| Crystal | Symmetry | Functional | Volume [Å³ per atom] |
|---|---|---|---|
| NH4PCl4 | C2/m | r2SCAN meta-GGA | 19.9 |
| cesium gold arsenide (Cs3Au3As2) | R-3m, rhombohedral | r2SCAN meta-GGA | 33.8 |